When the reaction [C5H7O2]* + RuO4 → [C5H7O2]O2RuO2* at a full inhibitor layer of acetylacetone (enol) (bound by Hacac + NH2* → C5H7O2* + NH3; 3.4 per nm²), less one molecule per cell, on amorphous Si3N4 surface with 4.3 NH2 nm⁻² and 4.3 NH nm⁻² (in-plane cell area 1.16 nm², pressure of the gas 10 Pa) is calculated with transition-state theory on optB88-vdW//r²SCAN+rVV10 (remark: not checked against measurements; an unconfirmed saddle; its edge-sharing tetrahedra may be unusually reactive; one patch of a glass that a learned potential made; the product can fall back, so it assumes a further step that takes 1 s; the slab has a lower form; with estimated vibrations), the log10 of the net rate per site in s⁻¹, ignoring competing reactions (150 °C) is 3.7, the log10 of the net rate per site in s⁻¹, ignoring competing reactions (250 °C) is 1.9 and the log10 of the net rate per site in s⁻¹, ignoring competing reactions (350 °C) is -0.5.